Simulation summary

r2SCAN gives trigonal CsNaCd₂Sb₂ (P3̄m1, trigonal) (uniaxially strained by +1.5% along [11̄00]) an average strain perpendicular to the loading direction of -0.510 %.